First-principles data

When Fe3CoPd4Ni4 in Pmm2 is calculated with GGA-PBEsol, the first-shell Co bond distance (max.) is 2.566 Å.
When VCoSi in Pnma (-1% biaxial strain in the (100) plane) is calculated with GGA-PBE, the first-shell Co bond distance (max.) is 2.293 Å and the strain perpendicular to the (100) plane is 0.873 %.
We ran GGA-PBEsol on FeCoPtNi in Pmmm (+1.2% isotropic strain within the (010) plane) and found that its first-shell Co bond distance (max.) is 2.601 Å and its strain perpendicular to the (010) plane is -1.435 %.
We ran GGA-PBE on Fe3Co2Ni in Cmmm (-1.5% strain applied along the [010] axis) and found that its first-shell Co bond distance (max.) is 3.081 Å and its average strain perpendicular to the loading direction is 0.600 %.